According to DFT-PBEsol, AgBO2 (C2/m) has an electron band mass of 0.72 m_0.